DFT results

| crystal | symmetry | system | functional | remark | result |
|---|---|---|---|---|---|
| Au₂V₄C₃ | P-6m2 | - | r2SCAN | - | calculated density 10.27 g/cc; decomposition energy ΔE_d (compound minus competing phases) 42 meV per atom; cohesive energy E_c 5.84 eV/atom; density of states at the Fermi level 0.43 per eV per atom |
| ZrTh₇N₈H₈ | F-43m | - | r2SCAN | - | enthalpy of formation -1.41 eV/atom |
| cubic Cs₃Sb | - | - | HSE06+D3 | - | magnetization M 0.00 Bohr magnetons per atom |
| Sc3Ni13B2 | P6/mmm | - | r2SCAN | the magnetic order is undecided | highest magnetic moment on any atom 0.52 μ_B; magnetization 0.00 T; absolute spin polarisation at the Fermi level 0.00 %; energy by which FM order is favored over the best competing order -2 meV per magnetic atom |
| ReBi₃BaNaKO₁₃ | P-3 | - | vdW-DF-cx | - | magnetization M 0.00 Bohr magnetons per atom |
| β-Zn₂BaAs₂(102) surface | I4/mmm | - | r2SCAN | - | surface energy 0.54 J/m^2 |
| W₂TeSe₃ | R3m | - | r2SCAN | - | calculated density 8.68 g/cc; decomposition energy ΔE_d (compound minus competing phases) 20 meV per atom; cohesive energy E_c 4.77 eV/atom |
| Hf₂PbGe₉O₂₄ | P-31m | - | r2SCAN | - | atomic volume 10.1 Å³/atom |
| Mg₅TeSe₄ | R3m | elements: metals | HSE06+D3 | - | minimum anti-site pair energy 7.44 eV |
| Cr₃Si₄ | I4/mmm | - | r2SCAN | - | incompressibility 222 GPa |
| Si₁₂C₁₁ | C222 | - | r2SCAN | - | calculated density 3.14 g/cc; decomposition energy ΔE_d (compound minus competing phases) 38 meV per atom; cohesive energy E_c 6.33 eV/atom |
| Bi₂S | P-3m1 | - | r²SCAN+rVV10 | - | enthalpy of formation -0.20 eV/atom |